DFT results

We ran r2SCAN meta-GGA on monoclinic NiIrGe2 in P2_1/c, no. 14 (periodic 2/2 multilayer) and found that its average distance from Ni to its 10 nearest neighbors is 2.617 Å and its average distance from Ir to its 10 nearest neighbors is 2.682 Å.